Computed values

1. uncovered (111) face of platinum, surface Pt atom (bonded to 9 Pt, and to Br of the adsorbate; level with the adsorbate-free surface's top heavy atom; one of 3 alike) beside reacted HBr (split into Br (on Pt) and H (on Pt)), coverage 0.94 per nm²: PBEsol ΔSCF on r²SCAN+rVV10 geometries (remark: other products may be lower) core-level Pt 4f7/2 binding energy (from the Fermi level, calibrated to one measured line) 70.96 eV, core-level Pt 4f7/2 binding-energy shift (relative to the substrate's own line) -0.11 eV